Calculated properties

Within PET-OMAD-S (machine-learned potential), Sc5InN6 (C2/m) (+1.6% biaxial strain in the (001) plane) is found to have an E$_{strained}$ − E$_{unstrained}$ of 6.944 meV per atom and a mean in-plane stress (negative in compression) of 5.914 GPa. A sheet of HfZrS2Se2 (+2% biaxial strain in its plane) was studied in optB86b-vdW, where its E$_{strained}$ − E$_{unstrained}$ equals 8.141 meV per atom and its mean in-plane 2D stress (positive = tensile) equals 1.647 N/m. ordered Cd$_{0.6}$Hg$_{0.4}$Se (I$\bar{4}$m2) (-3.6% (110) biaxial strain, out-of-plane dimension fixed) was studied in DFT (PBEsol), where its E$_{strained}$ − E$_{unstrained}$ equals 28.51 meV per atom and its mean in-plane stress (negative in compression) equals -4.631 GPa. PtPdNi$_{2}$Ge$_{4}$ (Pm) (+1.2% equibiaxial strain in (001)) was studied in MACE-MPA-0 (machine-learned potential), where its E$_{strained}$ − E$_{unstrained}$ equals 2.193 meV per atom and its mean in-plane stress (negative in compression) equals 1.890 GPa. Within vdW-DF, Sn$_{3}$PtS$_{8}$ (R$\bar{3}$m) (-0.8% equibiaxial strain in (0001)) is found to have an E$_{strained}$ − E$_{unstrained}$ of 0.812 meV per atom and a mean in-plane stress (negative in compression) of -0.673 GPa. Within DFT (PBE), ordered ZnSe$_{0.25}$Te$_{0.75}$ (R3m) (+1.5% strain along the [0001] axis, no transverse cell relaxation) is found to have an E$_{strained}$ − E$_{unstrained}$ of 1.540 meV per atom and a uniaxial stress (tension positive) of 1.292 GPa. ordered In$_{0.5}$Ga$_{0.5}$Se (I222) (uniaxially strained by +1% along [010]) was studied in MACE-MPA-0 (machine-learned potential), where its E$_{strained}$ − E$_{unstrained}$ equals 0.305 meV per atom and its uniaxial stress (tension positive) equals 0.359 GPa. Within Tersoff (force field), moissanite-6H (silicon carbide) (+3% strain along the [0001] axis, no transverse cell relaxation) is found to have an E$_{strained}$ − E$_{unstrained}$ of 15.18 meV per atom and a uniaxial stress (tension positive) of 15.30 GPa. ordered Ga$_{0.5}$Al$_{0.5}$Bi (P3m1) (-4.5% strain along the [0001] axis, no transverse cell relaxation) was studied in PET-OMat-S (machine-learned potential), where its E$_{strained}$ − E$_{unstrained}$ equals 16.37 meV per atom and its uniaxial stress (tension positive) equals -3.562 GPa. A two-dimensional structure of BiSbSe$_{2}$Te (both in-plane lattice constants changed by +1.5%) was studied in DFT-LDA, where its E$_{strained}$ − E$_{unstrained}$ equals 3.340 meV per atom and its mean in-plane 2D stress (positive = tensile) equals 1.209 N/m. Within DFT-LDA, PbSiGe$_{2}$ (P3m1) (-0.75% equibiaxial strain in (0001)) (remark: doubtful: it includes the strain energy of another functional's geometry) is found to have an E$_{strained}$ − E$_{unstrained}$ of -4.855 meV per atom. Within r2SCAN meta-GGA, Sc$_{2}$AlN$_{3}$ (P$\bar{3}$m1) (uniaxially strained by -0.8% along [0001]) is found to have an E$_{strained}$ − E$_{unstrained}$ of 1.072 meV per atom and a uniaxial stress (tension positive) of -3.798 GPa.